{"formula": "tetragonal BaAuSn3", "sg": "I4mm", "xc": "PBEsol + spin-orbit coupling", "phonon energy at 50% accumulation of the 77 K electrical resistivity [meV]": 7.6}
{"formula": "Heusler ScNi2Al", "xc": "DFT-r2SCAN", "phonon energy at 50% accumulation of the 77 K electrical resistivity [meV]": 12}
{"formula": "orthorhombic nickel monosilicide (NiSi)", "sg": "Pmmn", "xc": "DFT-r2SCAN", "phonon energy at 50% accumulation of the 77 K electrical resistivity [meV]": 15}
{"formula": "cubic LiPdIn2", "sg": "Fm-3m", "xc": "DFT-r2SCAN", "phonon energy at 50% accumulation of the 77 K electrical resistivity [meV]": 7.5}
{"formula": "orthorhombic Ca3Rh2Ga3", "sg": "Pnma", "xc": "DFT-PBEsol", "phonon energy at 50% accumulation of the 77 K electrical resistivity [meV]": 8.8}
{"formula": "hexagonal LaRhIn", "sg": "P-62m", "xc": "DFT-r2SCAN", "phonon energy at 50% accumulation of the 77 K electrical resistivity [meV]": 8.2}
{"formula": "Pd2As", "sg": "Cmc21", "xc": "DFT-r2SCAN", "phonon energy at 50% accumulation of the 77 K electrical resistivity [meV]": 4.8}
{"formula": "HfZr3N", "sg": "Pm-3m", "xc": "PBEsol + spin-orbit coupling", "phonon energy at 50% accumulation of the 77 K electrical resistivity [meV]": 13}
{"formula": "NiCuAuZn", "sg": "Pmmm", "xc": "PBEsol + spin-orbit coupling", "phonon energy at 50% accumulation of the 77 K electrical resistivity [meV]": 12}
{"formula": "tetragonal VSiAs", "sg": "P4/nmm", "xc": "DFT-r2SCAN", "phonon energy at 50% accumulation of the 77 K electrical resistivity [meV]": 17}
{"formula": "L12 LaSn3", "sg": "Pm-3m", "xc": "DFT-r2SCAN", "phonon energy at 50% accumulation of the 77 K electrical resistivity [meV]": 6.8}
{"formula": "tetragonal Ta3B2", "sg": "P4/mbm", "xc": "DFT-r2SCAN", "phonon energy at 50% accumulation of the 77 K electrical resistivity [meV]": 20}
{"formula": "hexagonal Hf6NiSb2", "sg": "P-62m", "xc": "PBEsol + spin-orbit coupling", "phonon energy at 50% accumulation of the 77 K electrical resistivity [meV]": 11}
{"formula": "rhombohedral Y2PSe", "sg": "R-3m", "xc": "DFT-r2SCAN", "phonon energy at 50% accumulation of the 77 K electrical resistivity [meV]": 17}
{"formula": "tetragonal BaAg2Ge2", "sg": "I4/mmm", "xc": "DFT-r2SCAN", "phonon energy at 50% accumulation of the 77 K electrical resistivity [meV]": 9.7}
{"formula": "CaIr2Ge2", "sg": "I4/mmm", "xc": "DFT-r2SCAN", "phonon energy at 50% accumulation of the 77 K electrical resistivity [meV]": 12}